Simulation summary

We ran HSE06 on a (110)-oriented surface of Bi₁₃O₂₀ (bismuth oxide) (space group I23) (outermost layer half a plane of Bi, subsurface 3 O, from the bulk band edges) and found that its E_vac − E_VBM is 5.3 eV. We ran HSE06 on a (101)-oriented surface of AgCuIn₂Se₄ (silver copper indium selenide) (space group I4̄) (outermost layer Ag, subsurface Se, from the bulk band edges) and found that its E_vac − E_VBM is 5.7 eV.